Simulation summary

We ran LAK ΔSCF on r²SCAN geometries on a Zn atom (neighbours O at 1.92, 1.96, 1.99 and 2.20 Å; H at 1.69 Å; nearest metal Zn at 2.73 Å; 1.69 Å from the defect) at interstitial H (charge -1; as H on metal; nearest metals Zn at 1.7 Å, In at 1.9 Å, In at 2.6 Å, Zn at 2.7 Å and In at 3.0 Å) in amorphous In-Ga-Zn oxide (In:Ga:Zn = 2:1:1) (remark: not checked against measurements; a learned potential made the glass; usually not the lowest form at this charge; without the cell's charged background, about 0.2 eV higher per unit of positive charge) and found that its core-level Zn 2p binding-energy shift (relative to its element's mean in the defect-free film) is -0.24 eV.
When the metal atom (of those within 4 Å) whose 1s level changes most at interstitial H (charge +1) in amorphous In-Zn oxide (In:Zn = 1:5) is calculated with r²SCAN ΔSCF (remark: not checked against measurements; a learned potential made the glass; without the cell's charged background, about 0.2 eV higher per unit of positive charge; most sites include a lasting rearrangement of the glass), the core-level Zn 2p binding-energy shift (relative to its element's mean in the defect-free film, mean over 7 sites where that is Zn) is 0.15 eV, the core-level Zn 2p binding-energy shift (relative to its element's mean in the defect-free film, lowest of 7 sites where that is Zn) is -0.09 eV and the core-level Zn 2p binding-energy shift (relative to its element's mean in the defect-free film, highest of 7 sites where that is Zn) is 0.55 eV.